Simulation summary

Q: What does r2SCAN meta-GGA give for Hf2WRu5B2 (P4/mbm)?
A: The electronic density of states at the Fermi level N(EF) is 0.18 per eV per atom.

Q: What does r2SCAN meta-GGA give for hexagonal Y3Mg3IrPtCu (P-6)?
A: The electronic density of states at the Fermi level N(EF) is 0.76 per eV per atom.

Task: estimate the r2SCAN+rVV10 result for orthorhombic Ca2SnP (Cmcm).
Answer: electronic density of states at the Fermi level N(EF) 0.23 per eV per atom

Task: estimate the r2SCAN meta-GGA result for cubic YRhAgIn (F-43m).
Answer: electronic density of states at the Fermi level N(EF) 0.56 per eV per atom